First-principles data

At the r2SCAN level, HfZr2Pt4As4 (Pm) shows a volumetric mass density of 11.95 g/cm³, a mean NN distance of 2.554 Å, a lattice parameter a of 6.642 Å, a lattice parameter b of 3.950 Å, a c of 7.632 Å and a lattice parameter β (conventional cell) of 90.45 degrees.
According to HLE17, SrPtGa2Si (I4mm) has an electronic DOS in a window of about ±0.2 eV centered on the Fermi energy of 0.375 states/eV per atom.
At the PBEsol level, N4 Ti1 W1 Zr2 (C2/m, no. 12) (-1.5% biaxial strain parallel to (100)) shows an electronic DOS in a window of about ±0.2 eV centered on the Fermi energy of 0.350 states/eV per atom, an E(ε) − E(0) of 6.789 meV per atom and an average in-plane stress (tensile positive) of -6.739 GPa.
At the PBEsol level, Hf1 Mo1 N6 Zr4 (C2/m, no. 12) shows a Debye temperature from elastic constants of 437.1 K.
According to HSE06, Ta4 W5 (P-3m1, no. 164) has a formation enthalpy of -0.11 eV/atom.
At the HSE06 level, Ge1 Ni2 Pd2 Si1 (P4mm, no. 99) shows a calculated electronic band gap of 0.00 eV.
According to HSE06, Ba4Rh2AgAuN2 (P4/mmm) (P4/mmm order with 0% unlike pairs) (remark: doubtful: it includes the strain energy of another functional's geometry) has an energy relative to the ordered I4/mmm structure of -1.560 meV per atom.
At the r2SCAN level, scheelite-type LuVO4 (I4_1/a, no. 88) ((110) in-plane biaxial strain of -3.6%, no out-of-plane cell relaxation) shows an E(ε) − E(0) of 39.08 meV per atom and an average in-plane stress (tensile positive) of -15.16 GPa.
According to PBE0, Be2 F8 Na2 Sr1 (R-3m, no. 166) has a calculated electronic band gap of 10.10 eV.
According to r²SCAN+D3(BJ), C16H4Cl4N4 (P-1) (at 0.5 GPa) (remark: doubtful: the cell isn't fully relaxed) has a hole conductivity effective mass (directional harmonic mean) of 1.207 m_e.
According to SevenNet-0 (machine-learned potential), MoNi3Ge2Si2 (Amm2) (remark: without LO-TO splitting) has an ω_max(Γ) of 389 cm⁻¹.
At the MACE-MPA-0 (machine-learned potential) level, Cu1 Na2 S4 Sb1 (Amm2, no. 38) (remark: doubtful: it relaxed to a cell whose proportions differ from the given one's by over 8%; without LO-TO splitting) shows an ω_max(Γ) of 305 cm⁻¹.
According to HSE06, Ag1 Cu1 In4 Ni6 (I4/mmm, no. 139) has a calculated electronic band gap of 0.00 eV.
According to SevenNet-0 (machine-learned potential), Ga2Si2Se7 (C2/m) has a softest optical mode frequency at q = 0 (negative if unstable) of -47.06 cm⁻¹.
According to HSE06, Na2CaMnP2O8 (P-3m1) has a formation enthalpy of -2.55 eV/atom.
According to rVV10, C2H6Te6 (P2_1/c, no. 14) has a formation enthalpy of 0.45 eV/atom.
According to HSE06, Au5 Ge1 Zn4 (P4/mmm, no. 123) (8 GPa) has an electronic DOS in a window of about ±0.2 eV centered on the Fermi energy of 0.187 states/eV per atom.
According to vdW-DF2, Br6 Cu1 Ru1 (C2/m, no. 12) has a total magnetic moment per atom of 0.26 Bohr magnetons per atom.
According to r2SCAN, Pt1 Si1 Zn2 (P6_3/mmc, no. 194) has a formation enthalpy of -0.35 eV/atom.
At the r2SCAN level, Ag1 Cu1 Ni1 Sn1 (Pmmm, no. 47) shows an electronic DOS in a window of about ±0.2 eV centered on the Fermi energy of 0.410 states/eV per atom and a Fermi-surface average of vF of 7.279 10⁵ m/s.
At the PBEsol level, Cr3 N4 Ta4 W1 (Amm2, no. 38) shows a softest optical mode frequency at q = 0 (negative if unstable) of 107.7 cm⁻¹.
According to r²SCAN+rVV10, Ge1 Mn1 O2 (P4/nmm, no. 129) has a V/N of 13.3 Å³/atom.
According to r²SCAN+D3(BJ), C2H6Zn (P2_1/c, no. 14) (8 GPa) has a V/N of 6.8 Å³/atom.
At the CHGNet 0.3.0 (machine-learned potential) level, La1 O6 Sb1 Ta1 (P312, no. 149) shows an elastic modulus C44 of 25.61 GPa, a Poisson's ratio from the Hill-averaged bulk and shear moduli of 0.395, a longitudinal sound velocity vl (polycrystalline) of 4.819 km s⁻¹, a transverse elastic wave velocity in the polycrystal of 2.008 km s⁻¹ and a Debye temperature from elastic constants of 273.9 K.
According to PBEsol, Ir2PtAl3 (P4/mmm) (remark: without LO-TO splitting) has an ω_max(Γ) of 410 cm⁻¹.
According to r2SCAN, Cu1 Ga2 P1 Se2 (I-4m2, no. 119) has a threshold energy for strong absorption (10 per micrometer) of 1.929 eV, a power reflection coefficient at 589 nm of 30.00 %, an optical constant n at 589 nm of 3.306, an extinction coefficient k at 589 nm of 0.591, an optical constant n at 193 nm of 2.135 and an extinction coefficient k at 193 nm of 2.345.
At the r2SCAN level, Al2 As5 In6 N3 (R3m, no. 160) shows a volumetric mass density of 5.522 g/cm³, a mean NN distance of 2.324 Å, a lattice parameter a of 3.924 Å, a c of 78.46 Å and an average distance from the N site to its 4 nearest neighbors of 2.262 Å.
At the EAM (force field) level, Co3 Ni4 Pd1 (C2/m, no. 12) (10 GPa) shows a V/N of 11.0 Å³/atom.
According to r2SCAN, Ge3 O8 Pb1 (C2/m, no. 12) has a conduction-band effective mass of 0.19 m_e.
According to PBEsol, Sc3RuGa2Zn3 (P-62m) has a V/N of 16.9 Å³/atom.
According to PBEsol, Ba1 Lu1 Mn2 O6 (P4/mmm, no. 123) has a volumetric mass density of 7.730 g/cm³, a mean NN distance of 2.043 Å, a lattice parameter a of 3.824 Å, a c of 7.613 Å and an average distance from the Lu site to its 12 nearest neighbors of 2.592 Å.
At the r²SCAN+D4 level, CH7N7O4 (Pc) (-2% biaxial strain in the (001) plane) (remark: doubtful) shows a hole conductivity effective mass (directional harmonic mean) of 4.215 m_e.